Calculated properties

Within r2SCAN+rVV10, a neutral missing O atom (next to 1 Nb and 2 Ti) in HfNbTi2O8 (Immm, no. 71) (periodic cell with 36 atoms) is found to have a density of electronic states g(E) within roughly 0.4 eV on either side of the Fermi level of 0.318 states/eV per atom, a spin polarisation of the electronic states near the Fermi level of 53.57 %, a net spin magnetic moment per cell of 2.973 μ_B and a maximum local spin moment of 0.320 μ_B.

Within r2SCAN+rVV10+SOC, Ta8Cr (I4/mmm, no. 139) is found to have a density of electronic states g(E) within roughly 0.4 eV on either side of the Fermi level of 1.212 states/eV per atom.

Within optPBE-vdW, Pt2Ni2GeTi (P4mm) (remark: doubtful: the average over energy may be far from the value at the Fermi level itself, and can even change the other way) is found to have a density of electronic states g(E) within roughly 0.4 eV on either side of the Fermi level of 0.473 states/eV per atom.

Sr2In2Bi2As (C2/m, no. 12) was studied in DFT-HSE06, where its density of electronic states g(E) within roughly 0.4 eV on either side of the Fermi level equals 0.271 states/eV per atom.